| Crystal | System | Theory | Remark | Initial-state O 1s binding energy relative to the average for oxygen in the defect-free film [eV] | Initial-state contribution to the O 1s binding energy shift, referenced to the same atom with no defect present [eV] |
|---|---|---|---|---|---|
| amorphous InGaZnO4 | O atom (bonded to 2 Ga and 1 Zn; 2.71 Å from the defect) at an O vacancy (charge 0; the missing O was bonded to 1 Ga and 3 Zn; nearest metals Ga at 1.5 Å, Zn at 1.5 Å, Zn at 2.6 Å, Zn at 2.7 Å and Ga at 3.6 Å) | r²SCAN | not checked against measurements; a learned potential made the glass; with the core hole its sign may differ | 0.55 | 0.14 |
| amorphous In-Ga-O with In:Ga = 1:5 | O atom (bonded to 3 Ga; 2.59 Å from the defect) at an O vacancy holding one H (charge +1; as H on metal; the missing O was bonded to 3 Ga; nearest metals Ga at 1.9 Å, Ga at 2.1 Å, Ga at 2.3 Å, In at 3.0 Å and Ga at 3.4 Å) | r²SCAN | not checked against measurements; a learned potential made the glass; without the cell's charged background, about 0.2 eV higher per unit of positive charge; with the core hole its sign may differ | 0.14 | 0.30 |